Within r2SCAN+rVV10, a substrate-free HfO2 film with a thickness of 8 cation layers, cut parallel to the (101) plane of the polar Pca21 crystal (polar c direction, ε_∥ = +1.5% (biaxial), both faces bare) (remark: not checked against measurements; it may have no barrier to the lower form; only metastable) is found to have an average bond distance in metal layer 1 counting from the positively polarised surface of 2.059 Å, an average bond distance in metal layer 2 counting from the positively polarised surface of 2.126 Å, an average bond distance in metal layer 3 counting from the positively polarised surface of 2.139 Å, an average bond distance in metal layer 4 counting from the positively polarised surface of 2.125 Å, an average bond distance in metal layer 5 counting from the positively polarised surface of 2.123 Å and an average bond distance in metal layer 6 counting from the positively polarised surface of 2.129 Å.
a substrate-free Hf0.5Zr0.5O2 film with a thickness of 8 cation layers, cut parallel to the (101) plane of the polar Pca21 crystal (polar axis c, Hf and Zr in alternate planes, with 1 × (O replaced by N on the positive face and H⁺ added on the negative face) per 37 Å² cell) was studied in r2SCAN+rVV10 (remark: not checked against measurements), where its average bond distance in metal layer 1 counting from the positively polarised surface equals 2.047 Å, its average bond distance in metal layer 2 counting from the positively polarised surface equals 2.128 Å, its average bond distance in metal layer 3 counting from the positively polarised surface equals 2.150 Å, its average bond distance in metal layer 4 counting from the positively polarised surface equals 2.138 Å, its average bond distance in metal layer 5 counting from the positively polarised surface equals 2.140 Å and its average bond distance in metal layer 6 counting from the positively polarised surface equals 2.139 Å.
Within r2SCAN+rVV10, a free-standing (101) film of 8 cation layers cut from polar orthorhombic (Pca21) ZrO2 (polar axis c, at -1.5% biaxial strain, bare, faces named by its polarization as cut) (remark: not checked against measurements; the film left that phase as it relaxed, and what it became depends on the search) is found to have an average bond distance in metal layer 1 counting from the positively polarised surface of 2.092 Å, an average bond distance in metal layer 2 counting from the positively polarised surface of 2.113 Å, an average bond distance in metal layer 3 counting from the positively polarised surface of 2.166 Å, an average bond distance in metal layer 4 counting from the positively polarised surface of 2.138 Å, an average bond distance in metal layer 5 counting from the positively polarised surface of 2.138 Å and an average bond distance in metal layer 6 counting from the positively polarised surface of 2.166 Å.